compound	case	theory	remark	result
clean Cu(110)	reaction C5H14NSi* → CH2* + C4H12NSi* at a full inhibitor layer of (dimethylamino)trimethylsilane (bound by SiMe3(NMe2) → SiC5H14N* + ½ H2; 1.9 per nm²), in-plane cell area 1.08 nm²	transition-state theory on rev-vdW-DF2//r2SCAN+rVV10	r2SCAN+rVV10 missed its lab check on layers' densities and losses; faster ways of decomposing weren't searched; the product can fall back, so it assumes a further step that takes 1 s; the products may lie far above their lowest places; the saddle may be that of another motion; with estimated vibrations	log10 of the net rate per site in s⁻¹, ignoring competing reactions (150 °C) -13.0; log10 of the net rate per site in s⁻¹, ignoring competing reactions (250 °C) -10.5; log10 of the net rate per site in s⁻¹, ignoring competing reactions (350 °C) -8.8; log10 of the net rate per site in s⁻¹, ignoring competing reactions (450 °C) -7.6
a-SiO2 (4.1 OH/nm²)	reaction O-[C10H23Si]* + MoCl5 → O-MoCl4* + [C10H23Si]Cl at a full inhibitor layer of (dimethylamino)dimethyl(octyl)silane (bound by SiMe2(nOct)(NMe2) + H* → SiC10H23* + C2H7N; 2.8 per nm²), 1.45 nm² surface unit cell, gas-phase pressure of 10 Pa	transition-state theory on r2SCAN+rVV10	not checked against measurements; one patch of a glass that a learned potential made; the slab has a lower form; with estimated vibrations	log10 of the net rate per site in s⁻¹, ignoring competing reactions (250 °C) -16.5; log10 of the net rate per site in s⁻¹, ignoring competing reactions (400 °C) -13.0; log10 of the net rate per site in s⁻¹, ignoring competing reactions (550 °C) -10.7
clean Ru(0001)	reaction [C12H28NSi]* + Ru(EtCp)2 → EtCp* + [C12H28NSi]Ru(EtCp)* (Ru(EtCp)2 = bis(ethylcyclopentadienyl)ruthenium) at a full inhibitor layer of (dimethylamino)dimethyl(octyl)silane (bound by SiMe2(nOct)(NMe2) → SiC12H28N* + ½ H2; 1.9 per nm²), less one molecule per cell,, 1.57 nm² surface unit cell, gas-phase pressure of 10 Pa	transition-state theory on rev-vdW-DF2//r2SCAN+rVV10	not checked against measurements; a structure isn't fully relaxed; from a constrained structure, not a true saddle; the final products' energy is unknown; the reference layer relaxed to a lower form; with estimated vibrations	log10 of the net rate per site in s⁻¹, ignoring competing reactions (150 °C) -36.9; log10 of the net rate per site in s⁻¹, ignoring competing reactions (250 °C) -30.2; log10 of the net rate per site in s⁻¹, ignoring competing reactions (350 °C) -25.5
clean W(110)	H2 adsorbed on a full inhibitor layer of N,N-dimethylaniline (bound by PhNMe2 → C8H10N* + ½ H2; 2.0 per nm²), in-plane cell area 1.48 nm²	transition-state theory on optB88-vdW//r2SCAN+rVV10	r2SCAN+rVV10 missed its lab check on layers' densities and losses	log10 of the rate constant of molecular desorption in s⁻¹ (150 °C) 12.8; log10 of the rate constant of molecular desorption in s⁻¹ (250 °C) 12.8; log10 of the rate constant of molecular desorption in s⁻¹ (350 °C) 12.8; log10 of the rate constant of molecular desorption in s⁻¹ (450 °C) 12.7